Calculated properties

| compound | symmetry | system | functional | result |
|---|---|---|---|---|
| ordered Ta0.5Nb0.5W2 | #164 | point defect Zr_Ta, 1/6 substitution | r2SCAN+SOC | electronic density of states near the Fermi level (within about 0.4 eV) 0.514 states/eV per atom |
| MnCo3Fe4 | #47 | - | DFT (r2SCAN) | V/N 11.6 Å^3/atom |